{"compound": "monoclinic Li5NbO5 (lithium niobium oxide)", "space_group": "C2/m", "system": "electrons in the conduction band", "method": "r2SCAN + SOC", "maximum power factor per unit relaxation time (PF/τ) at 300 K [×10¹⁰ W/(m K² s)]": 17, "maximum power factor per unit relaxation time (PF/τ) at 600 K [×10¹⁰ W/(m K² s)]": 43, "maximum power factor per unit relaxation time (PF/τ) at 900 K [×10¹⁰ W/(m K² s)]": 64}
{"compound": "orthorhombic K2PO3F (dipotassium monofluorophosphate)", "space_group": "Pnma", "method": "r²SCAN", "remark": "without LO-TO splitting", "ω_max(Γ) [1/cm]": 1209}
{"compound": "monoclinic Sr5CaTe6 (strontium calcium telluride)", "space_group": "C2/m", "system": "positive charge carriers (holes)", "method": "HSE06 + SOC", "maximum power factor per unit relaxation time (PF/τ) at 300 K [×10¹⁰ W/(m K² s)]": 5.4, "maximum power factor per unit relaxation time (PF/τ) at 600 K [×10¹⁰ W/(m K² s)]": 14, "maximum power factor per unit relaxation time (PF/τ) at 900 K [×10¹⁰ W/(m K² s)]": 25}
{"compound": "trigonal CaCl2·6H2O", "space_group": "P321", "method": "r2SCAN+rVV10", "mean Ca on-site force constant [N/m]": 121, "mean O on-site force constant [N/m]": 568, "mean H on-site force constant [N/m]": 269, "mean Cl on-site force constant [N/m]": 46}
{"compound": "BaSrSiO4", "space_group": "P212121", "system": "at 600 K", "method": "r²SCAN", "median phonon mean free path for heat conduction [nm]": 6.4, "median speed of heat-carrying phonons [km/s]": 2.6, "median lifetime of the phonons responsible for heat conduction [ps]": 2.2}
{"compound": "KAuCl4", "space_group": "P21/c", "system": "electrons", "method": "HSE06 + SOC", "thermoelectric power (TEP) at 900 K with doping of 1e+18 per cubic centimetre [uV/K]": -692, "thermoelectric power (TEP) at 900 K with doping of 1e+19 per cubic centimetre [uV/K]": -493, "thermoelectric power (TEP) at 900 K with doping of 1e+20 per cubic centimetre [uV/K]": -297, "thermoelectric power (TEP) at 900 K with doping of 1e+21 per cubic centimetre [uV/K]": -106}
{"compound": "triclinic Bi6FeNb3O18 (bismuth iron niobium oxide)", "space_group": "P1", "method": "r2SCAN+U and HSE06", "ωLO,max [1/cm]": 875}
{"compound": "cubic Y3AlN (yttrium aluminum nitride)", "space_group": "Pm-3m", "method": "r²SCAN", "ħω_p [eV]": 3.2, "rms Fermi velocity √⟨v_F²⟩ [×10⁶ m/s]": 0.47, "D(EF) including both spins [per eV per atom]": 0.40, "electron-phonon coupling parameter λep": 0.22, "electron–phonon transport coupling constant λtr": 0.24, "phonon energy ħω where cumulative λtr(ω) reaches λtr/2 [meV]": 19}
{"compound": "monoclinic CuAl5Te8 (copper aluminum telluride)", "space_group": "C2", "method": "r2SCAN and r2SCAN+rVV10", "remark": "signs depend on the cell's orientation", "ionic contribution to the clamped EO tensor element r12 [pm/V]": 0.27, "ionic contribution to the clamped EO tensor element r61 [pm/V]": 0.19, "ionic contribution to the clamped EO tensor element r32 [pm/V]": -0.26, "ionic contribution to the clamped EO tensor element r43 [pm/V]": -0.22, "ionic contribution to the clamped EO tensor element r22 [pm/V]": 0.08, "ionic contribution to the clamped EO tensor element r52 [pm/V]": 0.08}
{"compound": "monoclinic CsTi2Cl7 (cesium titanium chloride)", "space_group": "P21/m", "system": "T = 300 K", "method": "r2SCAN+U+rVV10", "100 × F_cubic/F_harmonic at classical thermal displacements": 21, "Γ_4ph as a percentage of Γ_total for heat-carrying phonons": 14, "100 × κC/(κP + κC)": 19}
{"compound": "Tl2Mn3Cl8", "space_group": "C2/m", "method": "r2SCAN+U+rVV10", "specific heat at constant volume at 298 K [J/g·K]": 0.362}
{"compound": "layered antiperovskite Li7O2Br3", "space_group": "I4/mmm", "method": "r²SCAN", "specific heat at constant volume at 298 K [J/g·K]": 0.787}
{"compound": "orthorhombic HfTi2N (hafnium titanium nitride)", "space_group": "Cmmm", "method": "r²SCAN", "electrical resistivity along the a axis at 300 K [micro-ohm cm]": 30, "b-axis resistivity at 300 K [micro-ohm cm]": 19, "resistivity ρc at T = 300 K [micro-ohm cm]": 18}
{"compound": "orthorhombic Al2F2O8P2Sr", "space_group": "P212121", "method": "r²SCAN", "remark": "without LO-TO splitting", "ω_max(Γ) [1/cm]": 1164}
{"compound": "TaBO4", "space_group": "I41/amd", "method": "r²SCAN", "Frohlich constant for electrons": 3.81, "Fröhlich polaron coupling constant for holes": 2.40, "binding energy of the hole polaron [meV]": 238, "polaron effective mass mp* (holes) [m0]": 3.3, "average longitudinal optical (LO) phonon energy [meV]": 95}
{"compound": "rhombohedral Mn2ScInO6 (manganese scandium indium oxide)", "space_group": "R3", "system": "T = 300 K", "method": "r2SCAN+U", "phonon thermal conductivity [W m⁻¹ K⁻¹]": 8.3, "κL (isotopically pure) [W m⁻¹ K⁻¹]": 8.3, "phonon thermal conductivity κph in grains of size 100 nm [W m⁻¹ K⁻¹]": 4.9, "phonon thermal diffusivity Dph [mm²/s]": 2.9, "constant-volume volumetric heat capacity ρc_v [MJ/(m³ K)]": 2.89, "specific-heat-weighted anharmonic phonon linewidth in percent of frequency": 1.6}
{"compound": "orthorhombic Zr2MoO4(PO4)2 (zirconium molybdate phosphate)", "space_group": "Pbcn", "method": "r²SCAN", "peak center of the strongest Raman line [1/cm]": 986, "percentage share of the strongest Raman line in the spectrum's area": 15, "Raman scattering efficiency of the most intense mode [×10⁻⁹ per cm per sr]": 120, "total Raman scattering efficiency S [×10⁻⁹ per cm per sr]": 770, "average electronic permittivity εel": 3.11}
{"compound": "Ca2P2S6", "space_group": "P21/c", "system": "electrons", "method": "r2SCAN + SOC", "thermoelectric power (TEP) at 900 K with doping of 1e+18 per cubic centimetre [uV/K]": -775, "thermoelectric power (TEP) at 900 K with doping of 1e+19 per cubic centimetre [uV/K]": -576, "thermoelectric power (TEP) at 900 K with doping of 1e+20 per cubic centimetre [uV/K]": -379, "thermoelectric power (TEP) at 900 K with doping of 1e+21 per cubic centimetre [uV/K]": -186}
{"compound": "CuInMo2O8", "space_group": "C2/c", "system": "holes", "method": "HSE06 + SOC", "thermoelectric power (TEP) at 900 K with doping of 1e+18 per cubic centimetre [uV/K]": 356, "thermoelectric power (TEP) at 900 K with doping of 1e+19 per cubic centimetre [uV/K]": 569, "thermoelectric power (TEP) at 900 K with doping of 1e+20 per cubic centimetre [uV/K]": 378, "thermoelectric power (TEP) at 900 K with doping of 1e+21 per cubic centimetre [uV/K]": 181}
{"compound": "triclinic CLa2O7Si", "space_group": "P-1", "system": "T = 300 K", "method": "r²SCAN", "phonon thermal conductivity [W m⁻¹ K⁻¹]": 2.3, "κL (isotopically pure) [W m⁻¹ K⁻¹]": 2.3, "phonon thermal conductivity κph in grains of size 100 nm [W m⁻¹ K⁻¹]": 1.9, "phonon thermal diffusivity Dph [mm²/s]": 1.1, "constant-volume volumetric heat capacity ρc_v [MJ/(m³ K)]": 2.19, "specific-heat-weighted anharmonic phonon linewidth in percent of frequency": 2.4}
{"compound": "sulvanite-type copper vanadium telluride", "method": "r2SCAN+rVV10", "high-frequency edge of the phonon DOS [1/cm]": 302, "centroid of the phonon DOS [1/cm]": 149, "ΘD from the first moment of the phonon DOS [K]": 287, "maximum phonon gap [1/cm]": 98, "zero-point energy (ZPE) [meV/atom]": 27.8, "specific heat at constant volume at 298 K [J/g·K]": 0.252}
{"compound": "trigonal BaO6SnTe", "space_group": "P312", "method": "r²SCAN", "NLO coefficient d_powder [pm/V]": 0.25, "d_max for E(2ω) ∥ E(ω) [pm/V]": 0.36, "Miller's delta [pm/V]": 0.023}
{"compound": "rhombohedral Se2Te", "space_group": "R-3m", "method": "r2SCAN+rVV10", "mean atomic volume [Å³/atom]": 27.7}
{"compound": "orthorhombic intermetallic Pd2Sn", "space_group": "Pnma", "system": "T = 300 K", "method": "r²SCAN", "median phonon mean free path for heat conduction [nm]": 3.0, "median speed of heat-carrying phonons [km/s]": 1.4, "median lifetime of the phonons responsible for heat conduction [ps]": 2.0}